Simulation summary

We ran r2SCAN+D3(BJ) on the (0001) face of RbFr2Sb (P63/mmc) (12.0 Å thick) and found that its electron affinity (EA) is 1.48 eV.

We ran HSEsol on the (001) surface of NiWO4 (P21/c) (5.0 Å film) and found that its electron affinity (EA) is 4.34 eV.